First-principles data

Calculations on Ir4NiSi10 in I4/m with MACE-MPA-0 (machine-learned potential) yield a mean atomic volume of 15.2 Å³/atom.